DFT results

GaB2N3 [Cmcm] by r²SCAN+rVV10 -> computed energy band gap 2.9 eV